Simulation summary

When the reaction Ti(CH3)(Cp)* → Ti(CH3)* + (Cp)* on Al-terminated Al3Ti(110) is calculated with rev-vdW-DF2 (remark: the saddle has no imaginary mode on a rigid slab; a much lower path may exist; DFT didn't follow the whole path), the Ti-C separation at the saddle point for the dissociating bond is 4.16 Å, the Bader charge on the adsorbate in the transition state (net) is -0.33 e and the zero-point energy contribution to the forward activation barrier is -0.10 eV.